First-principles data

crystal	space group	system	functional	remark	result
adsorbed CCHC(O)CHCC on Mo(110)	-	-	rev-vdW-DF2	this method missed its lab check	formation energy E_f with respect to gaseous CH4, H2O and H2 4.86 eV
gaseous TeHF⁻	-	doublet, anion of: fluorohydridotellurium	ωB97X-D3(BJ)	-	E_ZPE 0.180 eV
isolated system of one neutral magnesium atom and one neutral phosphorus atom	-	lowest electronic state found, classical scattering by the repulsive part of the potential, by centre-of-mass energy	scalar-relativistic PBE0	not checked against measurements	MTCS at 100 eV 2.61 Å²; MTCS at 300 eV 1.40 Å²; MTCS at 1000 eV 0.636 Å²; MTCS at 3000 eV 0.250 Å²
Pt2/Ta(110)	-	lowest form found, unreacted with the surface	PBEsol	the same calculation in r2SCAN+rVV10 missed its lab check	island binding energy per atom with respect to well-separated adatoms (> 0 if bound) -0.04 eV; E_(N−1) + E1 − EN (adsorbed clusters and isolated adatom) -0.08 eV; ΔE per atom relative to bulk metal -1.21 eV
a free-standing (100) film of 3 cation layers cut from body-centred tetragonal (P42/mnm) GaN	-	indexed on a 5.5 × 5.5 × 3.2 Å cell, bare	r2SCAN+rVV10	not checked against measurements; the k-mesh can miss a band edge	average ionization potential of the two surfaces 5.81 eV; EA (average of both surfaces) 3.49 eV; calculated VBM–CBM gap (counting any surface states) 2.33 eV
α-quartz SiO2	P3221	S–C defect pair (S_O–C_Si), charge 0, C1 symmetry	HSE06 at r2SCAN's lattice	-	mean separation of the defect's carbon atom from 3 neighbouring oxygen atoms 1.377 Å
(001)-stacked superlattice of perovskite-structured SrTiO3 and BaTiO3	-	1 and 3 cation planes in turn, stress-free, space group Cm, pseudocubic axes a ≤ b	r2SCAN+rVV10	not checked against measurements	lattice parameter a 3.975 Å; cell parameter along the b axis 3.975 Å; lattice parameter c 3.983 Å; cell volume per formula unit 62.95 Å^3; average bond angle at anions shared by neighboring octahedra 173.0 °; largest absolute difference between a cell angle and 90° 0.1 °
Co-doped Σ13 (320)[001] symmetric tilt GB in fcc Cu	-	substituting for Cu, 4.34 solute atoms per nm²	PBEsol	the solute's site lies off the boundary plane	magnetic moment of the Co impurity 1.56 μ_B
gaseous Os(OH)2	-	name: dihydroxoosmium	ωB97M-V without VV10//ωB97X-D3(BJ)	not checked against measurements; a ground state's spin is unsure	mean electronic polarisability at zero frequency 7.79 Å^3
Ru(0001) (clean surface)	-	C atom (in C5H5Ru; bonded to H, 2 C and Ru; one of 5 alike) of the adsorbed product of the step RuCp2 → Ru(C5H5)* + C5H5*, coverage 0.99 per nm²	PBEsol ΔSCF on r2SCAN+rVV10 geometries	not checked against measurements; the product may have lower forms	ΔBE(C 1s) vs. C bonded to H, 2 C and Ru in RuCp2(g) after adding Φ of the adsorbate-free surface -0.47 eV
CH3N(CH3)CHCH2 on the Ni/Si-terminated NiSi(010) surface (b < a < c setting)	-	-	optB88-vdW//rev-vdW-DF2	the same calculation in rev-vdW-DF2 missed its lab check	adsorption energy ΔE_ads (exothermic negative) -2.03 eV; formation energy E_f with respect to gaseous CH4, NH3 and H2 2.34 eV
Σ65 (810)[001] symmetric tilt grain boundary in diamond-cubic Si	-	-	HSE06	from thin grains and few k-points, so it can be tenths of an eV off	calculated band gap 1.19 eV; topmost occupied level with respect to the bulk VBM -0.02 eV; lowest unoccupied level relative to the bulk CBM 0.03 eV
dissociative electron attachment to gas-phase IrH(PF3)2 producing IrH(PF3)⁻ and PF3	-	-	r2SCAN-D4//ωB97X-D3(BJ)	not checked against measurements; includes a large, rough spin-orbit shift	reaction threshold energy from thermochemistry at 0 K -0.04 eV
the gas-phase reaction Hf(OMe)3(OEt) → HfH(OMe)3 + MeCHO	-	-	transition-state theory on r2SCAN-D4//ωB97M-V	not checked against measurements; the saddle lies below the separated products	log10 of the high-pressure-limit unimolecular rate constant k∞ in s⁻¹ at 200 °C -8.7; log10 of the high-pressure-limit unimolecular rate constant k∞ in s⁻¹ at 300 °C -4.8; log10 of the high-pressure-limit unimolecular rate constant k∞ in s⁻¹ at 400 °C -2.0
Ir(111) (clean surface)	-	O atom (in C4O4W; bonded to C; one of 4 alike) of the adsorbed product of the step W(CO)5* → W(CO)4* + CO* (earlier: W(CO)6 dissociates at its bond to CO), coverage 0.98 per nm²	r2SCAN+rVV10	the product may have lower forms	d(O–C) 1.15 Å; height relative to the topmost heavy atom of the surface before adsorption 3.1 Å
rutile GeO2	-	interstitial C, in the lowest form on its migration path	PBEsol	not checked against measurements	minimum principal component of the elastic dipole tensor, charge state +2, Fermi level at the valence band maximum (positive for expansion) 12.1 eV; intermediate principal value of the elastic dipole tensor (positive = expansive) for charge state +2, Fermi level at the VBM 12.6 eV; highest principal component of the elastic dipole tensor, P_max (charge state +2, Fermi level at the valence band maximum, positive for expansion of the host) 19.9 eV
bare Pt(111)	-	surface Pt atom (bonded to 12 Pt; 2.3 Å below the surface's top heavy atom; one of 16 alike)	RPBE ΔSCF on r2SCAN+rVV10 geometries	-	BE(Pt 4f7/2) relative to the Fermi edge with single-line experimental calibration 71.02 eV; EB(Pt 4f7/2) − EB(substrate Pt 4f7/2) -0.04 eV
SiMe2(NMe2)2 adsorbed on AlN(0001), with NH2 on three in four of the top Al atoms and NH3 on the rest	-	coverage 1.00 per nm², intact	RPBE-D3//r2SCAN+rVV10	not checked against measurements; the slab has an unscreened polarization field	adsorbate binding energy Eb (more negative = stronger binding) -0.59 eV
Ti cluster with 3 atoms on θ-TaN(0001), the next N sites being fully occupied by NH	-	lowest form found, including any reaction with the surface	PBEsol	the same calculation in r2SCAN+rVV10 missed its lab check; it reacts with the surface, and a lower structure may well be missing; an idealized termination	island binding energy per atom with respect to well-separated adatoms (> 0 if bound) 0.31 eV; ΔE per atom relative to bulk metal -1.63 eV; cluster binding energy per atom with respect to atoms in vacuum (> 0 if bound) 7.46 eV
amorphous Al2O3 with 7.2 F per nm²	-	O atom (bonded to C, and to Al of the surface) of intact adsorbed acetic acid, coverage 0.90 per nm²	PBEsol ΔSCF on r2SCAN+rVV10 geometries	not checked against measurements; one small patch, and a learned potential made the glass; the surface is metastable, as it has a lower form	O 1s XPS chemical shift referenced to the O atom bonded to C in the free AcOH molecule 1.79 eV
aqueous cleavage of the Si-O bond of Si(CH3)-O at a corner of the cage Si4O6, whose other corners bear H (a cluster model of a low-k organosilicate) by HF2⁻	-	3 further explicit waters, etchant at 1 mol/L, associative path	LC-ωPBE-D3(BJ)/SMD//B3LYP-D4	this method missed its lab check; the change with temperature is unreliable	common logarithm of the transition-state theory (TST) rate per bond per second in 1 molar etchant at 80 °C 3.3
zinc-blende-type Ga0.75Sc0.25N alloyed with Lu at a cation fraction of 2.08%	-	stress-free, one quasi-random Ga35Sc12LuN48 cell	r2SCAN+rVV10	-	N effective coordination number 3.9; average first-shell bond length of N 1.985 Å
amorphous In-Ga-Zn oxide (In:Ga:Zn = 1:3:6)	-	O atom (bonded to 2 Ga and 1 Zn; 2.03 Å from the defect) at an O vacancy (charge +2; the missing O was bonded to 1 Ga and 2 Zn; nearest metals Ga at 1.8 Å, Zn at 2.6 Å, Zn at 3.0 Å, Zn at 3.3 Å and Zn at 3.5 Å)	r2SCAN	such values missed their lab check; a learned potential made the glass; includes a lasting rearrangement of the glass	¹⁷O quadrupolar coupling constant C_Q -5.44 MHz; electric field gradient asymmetry parameter 0.77
bond-scission step SiCl3N(C(CH3)(NCH(CH3)2))(CH(CH3)2)(ad) → Cl(ad) + SiCl2N(C(CH3)(NCH(CH3)2))(CH(CH3)2)(ad) on the Si-terminated (111) facet of NiSi2	-	-	RPBE//rev-vdW-DF2	a lower, chelated state may have been missed; the saddle is mainly another motion than the bond's breaking; the reactant is unbound in this method, so this means little	transition-state energy relative to the adsorbed reactant 1.53 eV